Computed values

Crystal	Space group	Case	Functional	Remark	Energy relative to the unstrained cell [meV/atom]	Mean in-plane stress, positive in tension [GPa]
Li-Mg compound Li₇Mg	P-6m2, No. 187	+1.6% (0001) biaxial strain	DFT (PBEsol)	doubtful: the k-mesh, or the interpolation on it, may be too coarse	1.405	0.546